With HSE12+SOC, we obtain for the (100) face of Y2IrNi (space group P21/m) (10.4 Å thin film) a density of states within about 0.2 eV of the Fermi level of 0.385 states/eV per atom.

Calculations on the (001) face of Co4GaSe8 (space group F-43m) (10.0 Å thin film) with vdW-DF3-opt1 yield a density of states within about 0.2 eV of the Fermi level of 0.485 states/eV per atom.

With GGA-PBEsol, we obtain for the (100) surface of HfCo2Ga5 (space group I4/mmm) (3.9 Å film) a density of states within about 0.2 eV of the Fermi level of 1.029 states/eV per atom, a spin polarisation near the Fermi level of -38.82 % and a largest spin moment on one atom of 0.944 μB.

Calculations on the (100) surface of ZrNiGe (space group Pnma) (9.8 Å film) with r²SCAN yield a density of states within about 0.2 eV of the Fermi level of 0.549 states/eV per atom.

Calculations on Pd2B (space group Pnnm) with SG4 yield a density of states within about 0.2 eV of the Fermi level of 0.284 states/eV per atom.

With HISS, we obtain for CaMg4La5 (space group P4/mmm) a density of states within about 0.2 eV of the Fermi level of 0.877 states/eV per atom.

With r²SCAN, we obtain for ordered ZnGa1.5Al1.5 (space group Immm) (remark: doubtful) a density of states within about 0.2 eV of the Fermi level of 0.308 states/eV per atom.

Calculations on the (100) face of Pd5Au2Sb (space group I4/mmm) (4.1 Å thin film) with r²SCAN (remark: doubtful) yield a density of states within about 0.2 eV of the Fermi level of 0.523 states/eV per atom.

With optPBE-vdW, we obtain for the (110) face of LaYInGa (space group P4mm) (5.2 Å thin film) a density of states within about 0.2 eV of the Fermi level of 0.985 states/eV per atom.

Calculations on the (010) face of La2Mn2CGe2 (space group C2/m) (10.2 Å thin film) with GGA-PBEsol (remark: doubtful) yield a density of states within about 0.2 eV of the Fermi level of 0.742 states/eV per atom, a spin polarisation near the Fermi level of -4.03 % and a largest spin moment on one atom of 2.216 μB.

Calculations on Mg4La2PtCu (space group Amm2) with mBEEF yield a density of states within about 0.2 eV of the Fermi level of 0.545 states/eV per atom.

Calculations on a (100) surface slab of YAu (thickness ≈ 11 Å, Ag substituted for the outermost Au) with HSE06 yield a density of states within about 0.2 eV of the Fermi level of 0.528 states/eV per atom.

Calculations on the (100) face of Hf2AlSi2 (space group Immm) (9.6 Å thin film) with GGA-PBEsol yield a density of states within about 0.2 eV of the Fermi level of 0.508 states/eV per atom.

With HSE06, we obtain for the (11-20) face of CaYS2 (space group P63/mmc) (9.7 Å thin film) a density of states within about 0.2 eV of the Fermi level of 0.521 states/eV per atom.

Calculations on Ir4PtAl5 (space group P4/mmm) with MS-B86bl yield a density of states within about 0.2 eV of the Fermi level of 0.185 states/eV per atom.

With HSEsol, we obtain for the (001) face of YScIr (space group Pnma) (4.3 Å thin film) a density of states within about 0.2 eV of the Fermi level of 0.574 states/eV per atom.

With HSE06, we obtain for the (010) surface of Sr6GeN2 (space group C2/m) (10.5 Å film) a density of states within about 0.2 eV of the Fermi level of 0.420 states/eV per atom.

With r²SCAN+D3(BJ), we obtain for an atomically thin sheet of BiTeSe4 (space group P-1) (number of layers: 1) a density of states within about 0.2 eV of the Fermi level of 0.540 states/eV per atom.

Calculations on the (010) face of Ta4W3 (space group Cm) (4.8 Å thin film) with GGA-PBEsol yield a density of states within about 0.2 eV of the Fermi level of 1.074 states/eV per atom.

Calculations on the (110) face of TiAuAl (space group I4mm) (6.2 Å thin film) with HSE06 yield a density of states within about 0.2 eV of the Fermi level of 0.533 states/eV per atom.

With r²SCAN+D3(BJ), we obtain for an atomically thin sheet of ordered CuS0.5Te0.5 (space group P4mm) (3 layers thick) a density of states within about 0.2 eV of the Fermi level of 0.652 states/eV per atom.

Calculations on the (100) face of LaRuFeP2 (space group I-4m2) (7.8 Å thin film) with HISS yield a density of states within about 0.2 eV of the Fermi level of 0.373 states/eV per atom.

Calculations on the (001) face of CaPdIn2 (space group Cmcm) (15.5 Å thin film) with r²SCAN+SOC yield a density of states within about 0.2 eV of the Fermi level of 0.518 states/eV per atom.

Calculations on the (110) surface of VNiGa (space group I4mm) (7.5 Å film) with HSE06 yield a density of states within about 0.2 eV of the Fermi level of 0.562 states/eV per atom.